Calculated properties

O replacing C in the TaC(001)/m-HfO2(001)/TaC(001) MIM stack, within the electrode, d = 4.4 Å from interface 1, site with 6 Ta bonds, 7.5×10¹³ cm^-2 / DFT-r2SCAN (remark: one site in one model; not checked against measurements) / formation energy at the electrode's Fermi level (against O2 molecules and graphite) -2.63 eV
bare Si(100), with buckled dimers (p(2×2)), C atom (in CO; bonded to O, and to Si of the surface) of reacted W(CO)6 (split into C5O5W (on Si) and CO (on Si)), coverage 0.85 per nm² / r2SCAN on r2SCAN+rVV10 geometries (remark: other products may be lower; less sure, as electrons probably drifted into a level that the hole pulls down) / Bader charge on core-ionised C, counting the hole's positive charge -0.03 e / Bader electron gain ΔN of the adsorbate in response to core ionization (overestimates the transferred charge) 0.86
amorphous In-Ga-Zn oxide (In:Ga:Zn = 1:3:6), O atom (bonded to 1 Ga and 2 Zn; 3.25 Å from the defect) at an O vacancy (charge 0; the missing O was bonded to 1 In and 2 Zn; nearest metals Zn at 1.6 Å, Zn at 1.7 Å, In at 1.9 Å, Zn at 3.0 Å and Zn at 3.0 Å) / LAK on r2SCAN geometries (remark: such values missed their lab check; a learned potential made the glass) / nuclear quadrupole coupling constant C_Q of ¹⁷O 5.63 MHz
non-crystalline In–Ga–Zn oxide with [In]:[Ga]:[Zn] = 3:2:1, O atom (neighbours In at 2.11 Å (which has 6 O), In at 2.15 Å (5 O), In at 2.19 Å (6 O), Zn at 2.20 Å (5 O); 3.28 Å from the defect) at an O vacancy (charge +1; the missing O was bonded to 2 In and 2 Ga; nearest metals In at 2.1 Å, Ga at 2.3 Å, In at 2.3 Å, Ga at 2.4 Å and In at 3.0 Å) / DFT-r2SCAN (remark: a learned potential made the glass; it may ionize in a larger cell; this form is never the stable one in HSE06) / s-projected atomic spin population (PAW sphere) 0.007 electrons / p component of the local spin magnetization in the PAW sphere 0.031 electrons
Ti(0001) at a terrace loading of 3.4 F/nm², etch step *TiF2 + *F → TiF3(g) (the Ti is an adatom, and takes F from the terrace), 1.19 nm² supercell / r2SCAN+rVV10 (remark: r2SCAN+rVV10's magnetism here may be an artefact; the open-shell product is less sure) / ZPE correction to ΔEr to the separated products -0.05 eV
Os2Al3 (space group No. 139), (101) single crystal, transport along [010], fully diffuse surface scattering (p = 0) / r2SCAN + a Boltzmann size-effect model (remark: not checked against measurements; its bulk resistivity comes from a calculation that missed its lab check) / line resistivity at 295 K (5 nm CD, aspect ratio 1) 22.2 μΩ·cm / line resistivity at 295 K (10 nm CD, aspect ratio 1) 16.3 μΩ·cm / line resistivity at 295 K (20 nm CD, aspect ratio 1) 13.1 μΩ·cm
vacant N site close to the coherent, pseudomorphic Al0.25Ga0.75N/GaN(0001) interface, d = 6.1 Å into Al0.25Ga0.75N from interface 1, (0001) Ga-face of GaN abutting Al0.25Ga0.75N, NN: 1 Al + 3 Ga / TASK (remark: one site in one model; the same calculation in HSE06 missed its lab check) / defect effective U parameter centered on charge state +2 -0.18 eV / defect effective U parameter centered on charge state +1 2.88 eV / defect effective U parameter centered on charge state 0 0.16 eV
interstitial C segregated to the NiAl(110)/α-quartz SiO2(0001) interface with O termination of the SiO2, one solute per 1.74 nm² of interface, lattice-matched at 15:8 surface cells with a 30° twist, mismatch strain of 2.9% and 0.8% taken up by SiO2 / DFT-r2SCAN (remark: this method missed its lab check; an idealized interface, with no sites tried inside the SiO2; the partner has distorted; the conductor would break within itself first; the fracture surfaces are metastable; the bare oxygen-rich face may have a lower form) / Rice-Wang change in work of separation per solute atom, solute on the NiAl fracture surface (negative if embrittling) -0.27 eV / solute effect on work of separation, ΔW_sep per unit area, solute on the NiAl cleavage surface -0.02 J m⁻²
gaseous Si(iBu)Cl, name: chloro(isobutyl)silicon / ωB97M-V//ωB97X-D3(BJ) (remark: not checked against measurements) / adiabatic ionization potential 8.11 eV
bixbyite diindium trioxide (space group No. 206), nearest-neighbor V_In–V_O pair, charge 0, spin 1/2, on the In site with 6 O at a mean 2.19 Å, about C1 symmetry, nucleus: In with 6 O at 2.13 to 2.25 Å, 2.25 Å from the atom with the most spin / PBEsol on HSE06 geometries (remark: this charge is never the stable one; the isotropic part lacks core polarization) / A_iso(¹¹⁵In) -80.4 MHz / anisotropic ¹¹⁵In hyperfine interaction constant b (A∥ = a + 2b) -2.24 MHz
WF6 adsorbate on a clean TiSi2(001) substrate (C54 phase), adsorbed as the whole molecule, 0.64 per square nanometre / rev-vdW-DF2 (remark: the thin slab distorts; the surface is metastable, as it has a lower form; at best metastable, as a reacted form is lower in r2SCAN+rVV10) / shortest F_ads–Ti_surf bond distance 1.96 angstrom
binding of the CN⁻ anion to [Co(H2O)6]²⁺ yielding [Co(CN)(H2O)5]⁺ + H2O in water, ligand, in any protonation state: cyanide / ωB97M-V/SMD//B3LYP-D4 with no outer waters (remark: this method missed its lab check; the method's mean absolute error on like measurements is 8.1 log units) / log10 of the stability constant at 25 °C 10.2 / standard-state reaction Gibbs free energy (25 °C) -58.0 kJ/mol
the gas-phase reaction [Li(OH)]2 → 2 Li(OH) / ωB97M(2)//PBE0-D3(BJ) (remark: not checked against measurements) / ΔH_diss at 298 K 255.4 kJ/mol
zinc-blende GeSi (space group F-43m), interstitial H, ordered model, charge -1, no free-carrier scattering, 1e20 defects/cm³ / PBEsol (partly with r2SCAN force constants) + T-matrix and Boltzmann transport (remark: the same calculation in r2SCAN missed its lab check on dopants that give free carriers; from a small supercell, whose images affect the defect strongly; the real, disordered material conducts heat much less well) / lattice thermal conductivity suppression (1 − κL/κL,0) at 300 K 36 % / 300 K thermal resistivity rise due to defects 5.3 m K/kW
amorphous Si3N4 with F and NH surface densities of 4.3 and 4.3 nm⁻², respectively, aniline adsorbed, surface cell area 1.16 nm² / optB88-vdW//r2SCAN+rVV10 (remark: not checked against measurements; one patch of a glass that a learned potential made; the slab has a lower form) / energy of molecular adsorption, with negative values meaning bound -0.98 eV
hydrogen substituting for nitrogen at the 180-degree domain wall on (10-10) in wurtzite AlN, IDB* zigzag inversion boundary, net charge +2 on the defect, defect density on the wall 1 per 93 Å² / PBEsol on r2SCAN+rVV10 geometries (remark: not checked against measurements; uncorrected for its images' field, which can attract the wall) / energy of attraction between the defect and the domain wall (negative if they repel) 0.496 eV / magnitude of the defect energy difference between the two domains 0.000 eV
amorphous In-Ga-Zn oxide (In:Ga:Zn = 1:2:1), Ga atom (bonded to 4 O; 2.75 Å from the defect) at interstitial H (charge -1; as a hydroxyl; nearest metals Ga at 2.4 Å, Zn at 2.5 Å, Zn at 2.5 Å, In at 2.6 Å and Ga at 2.8 Å) / DFT-r2SCAN (remark: such values missed their lab check; a learned potential made the glass; metals trap two of the electrons, and in HSE06 such forms are almost never as stable as charge +1) / gallium-71 quadrupolar coupling C_Q 26.9 MHz / asymmetry parameter of the nuclear quadrupole interaction 0.80
W (space group Im-3m), averaged over orientations, single crystal with fully diffuse surfaces / r2SCAN with spin–orbit coupling + a Boltzmann size-effect model (remark: not checked against measurements) / line resistivity at 295 K (5 nm CD, aspect ratio 1) 25.3 μΩ·cm / line resistivity at 295 K (10 nm CD, aspect ratio 1) 15.4 μΩ·cm / line resistivity at 295 K (20 nm CD, aspect ratio 1) 10.3 μΩ·cm / line resistivity at 295 K (50 nm CD, aspect ratio 1) 7.24 μΩ·cm
α-quartz silicon(IV) oxide (space group No. 154), nearest-neighbor Sn_Si–V_O pair, charge +2, atom: Sn with 5 O at 1.88 to 2.44 Å, part of the defect / r2SCAN ΔSCF (remark: such values missed their lab check, which had only other elements) / final-state screening term in ΔEB(Sn 3d) relative to Sn_Si(q = 0) -0.20 eV
the reaction Ti(N(CH3)2)2* → Ti(N(CH3)2)* + N(CH3)2* on Si/Ti-terminated Ti5Si3(0001) / rev-vdW-DF2 (remark: this method puts whole depositions too far uphill; the program warned about an electronic state) / energy change of the surface reaction, each species adsorbed on its own -0.06 eV
electron-impact ion-pair formation from gas-phase FeI2(CO)2 giving FeI(CO)2⁺ and I⁻ / PBE0-D3(BJ)//ωB97X-D3(BJ) (remark: not checked against measurements; a ground state's spin is unsure) / thermochemical reaction threshold ΔE(0 K) 6.92 eV
sixfold-coordinated site on ScF3(100), reaction Sc* + 3 F* + 2 SiCl4(g) → Sc vacancy + ScFCl2(g) + 2 SiFCl3(g) at a top Sc atom (originally bonded to 6 F), 1.62 nm² supercell / RPBE//r2SCAN+rVV10 (remark: r2SCAN+rVV10 missed its lab check on which materials etch; includes a rearrangement of the surface; the vacancy's form may be peculiar to r2SCAN+rVV10) / overall energy of reaction per atom etched 3.58 eV
gaseous SiCl3(OAc)⁻, doublet, anion of: (acetato)trichlorosilane / ωB97X-D3(BJ) / shortest center-to-ligand Si-Cl distance 2.107 angstrom / maximum centre-to-ligand Si–Cl distance 2.169 angstrom / shortest center-to-ligand Si-O distance 1.705 angstrom / maximum centre-to-ligand Si–O distance 1.781 angstrom / narrowest Cl–Si–Cl angle 93 degrees / maximum bond angle θ(Cl-Si-Cl) 110 degrees
(Sc, F)-codoped HfO2 in the antipolar Pbca structure (6.25% cation and 3.12% anion substitution, respectively), zero pressure, one Hf30Sc2O62F2 SQS / r2SCAN+rVV10 / mean net Bader charge of Sc 2.14 e / mean net Bader charge of Hf 2.73 e / mean net Bader charge of O -1.36 e / mean net Bader charge of F -0.82 e
(Mg, Zr)-codoped w-AlN with Mg on 4.17% and Zr on 4.17% of cation sites, zero pressure, one Al44Mg2Zr2N48 SQS / DFT-PBEsol (remark: the same calculation in r2SCAN+rVV10 missed its lab check) / basal-plane high-frequency permittivity ε∞,11, 3 ∥ c 4.74 / high-frequency dielectric constant parallel to the c axis 5.00
oxygen–chlorine neutral-atom pair in isolation, collision treated classically, repulsive wall only, lowest state found, as a function of relative translational energy / scalar-relativistic ωB97M-V (remark: not checked against measurements) / diffusion cross section at 100 eV 2.01 Å² / diffusion cross section at 300 eV 1.20 Å² / diffusion cross section at 1000 eV 0.506 Å² / diffusion cross section at 3000 eV 0.200 Å²
nitrogen–titanium neutral-atom pair in isolation, lowest electronic state found, relative to the separated-atom limit / scalar-relativistic Hartree-Fock (remark: not checked against measurements) / interaction energy at a separation of 0.1 Å 11212.5 eV / interaction energy at a separation of 0.125 Å 7859.9 eV / interaction energy at a separation of 0.15 Å 5779.2 eV / interaction energy at a separation of 0.2 Å 3376.5 eV / interaction energy at a separation of 0.25 Å 2108.0 eV / interaction energy at a separation of 0.3 Å 1393.3 eV
clean Ir(111) surface, etch step CCl4(g) → CCl (on 1 Ir) + Cl (on 1 Ir) + 2 Cl (each on 3 Ir) (CCl4 breaking its C-Cl bond), 1.02 nm² supercell / r2SCAN+rVV10 / zero-point correction to the adsorption energy before reaction 0 eV / ZPE correction to the reaction energy (separated reactants → product) -0.02 eV
an extra Al atom in amorphous SiOCN with 11% H, charge 0, mean over cells' lowest sites / PBEsol on r2SCAN geometries (remark: not checked against measurements; the glass is a bond-switching model) / solution energy referenced to bulk Al 1.20 eV / solution energy relative to an isolated Al atom -2.61 eV
gallium-doped wurtzite AlN (66.7% of cation sites), unstressed single-domain crystal, disorder represented by a single Ga32Al16N48 quasirandom cell / DFT-r2SCAN (remark: not checked against measurements) / elastic tensor component C11 375 GPa / elastic tensor component C12 134 GPa / elastic tensor component C13 97 GPa / elastic tensor component C33 402 GPa / elastic tensor component C44 104 GPa
solid Hf(C13H21)(C7H7) (C13H21 has SMILES CC(C)(C)c1cc[c-](C(C)(C)C)c1, C7H7 has SMILES C1=CC=C[CH-]C=C1), molecular solid, P21/c, 4 f.u. per primitive cell, assumed isostructural with the zirconium analogue / PBE0-D4//rev-vdW-DF2 (remark: the same calculation in rev-vdW-DF2 missed its lab check on differences between like compounds) / electronic sublimation energy (no vibrational corrections) 101.5 kJ/mol / heat of sublimation at 298 K (approximated as static energy − 2RT) 96.6 kJ/mol / ΔE_disp (D4 part of the static sublimation energy) 116.3 kJ/mol
aqueous cleavage of the Si-O bond of Si(OH)3-OH by two HF, associative reaction path, 1 M etchant as a preformed complex, 3 added explicit waters / ωB97M-V/SMD//B3LYP-D4 (remark: this method missed its lab check) / reactant complex (RC) electronic energy relative to infinitely separated reactants -40.5 kJ/mol / ΔE_elec of TS1 (Si–F formation, H transfer) vs. separated reactants -15.3 kJ/mol / relative electronic energy of the first intermediate (adduct, separated reactants = 0) -34.1 kJ/mol / electronic energy of TS2 (3 H transfers) relative to the separated reactants -29.1 kJ/mol / ΔE_elec of INT2 (adduct) vs. separated reactants -54.2 kJ/mol / electronic energy of the silicon–oxygen bond cleavage transition state (TS3) referenced to the infinitely separated reactants -44.1 kJ/mol